First-principles data

Calculations on Y2Ge2O7 (P41212) with HSEsol yield a calculated least direct gap of 5.91 eV, a density of 5.14 g/cm³ and an energy above competing phases of 24 meV/atom.
With HSE06, we obtain for BaZn₂O₃ (No. 71) a calculated least direct gap of 3.72 eV.